DFT results

compound; functional; minimum Al-C distance to the leaving ligand in the reactant [angstrom]; longest Al-C bond length to the leaving ligand in the reactant [angstrom]; total bond order to the leaving ligand (Wiberg-Mayer analysis); Σq_Bader over the atoms of the leaving ligand, reactant state [e]; electronic dissociation energy to unrelaxed fragments [kJ mol⁻¹]
the gas-phase reaction Al(allyl)Cl2 → AlCl2 + allyl; PBE0-D3(BJ); 1.943; 2.737; 0.98; -0.72; 323